Computed values

Formula, Space group, Case, Method, Result
Na2InGaS4, No. 82, on the lattice of Na2InGaSe4, HISS, calculated VBM–CBM gap 3.42 eV
Cd2OSe, No. 122, -, PET-OMat-S (machine-learned potential), mean atomic volume 22.5 Å3/atom
AgCo2Al3, No. 123, -, r2SCAN meta-GGA, D(E) averaged from about 0.2 eV below to about 0.2 eV above E_F 0.479 states/eV per atom; Hill shear modulus 72.11 GPa; E_Hill 186.6 GPa; stiffness matrix element C11 281.3 GPa; stiffness matrix element C12 80.96 GPa; stiffness matrix element C13 128.7 GPa
CsAuAlF6, No. 5, -, PBEsol+D3, D(E) averaged from about 0.2 eV below to about 0.2 eV above E_F 0.607 states/eV per atom